First-principles data

* amorphous HfO2 with a surface OH density of 6.7 nm⁻², N atom (in C8H25N4Zr; bonded to 2 C and Zr, and to Hf of the surface) of reacted Zr(NMe2)4 (turned into C8H25N4Zr (with H from the slab, on Hf and O)), θ = 0.84 nm⁻²: r2SCAN on r2SCAN+rVV10 geometries (remark: one small patch, and a learned potential made the glass; other products may be lower) Bader charge of N (ground state) -1.28 e, Bader charge of N (with the core hole, counting its charge) -1.20 e, adsorbate's gain of Bader electrons with the core hole (which overstates the charge transfer) 0.17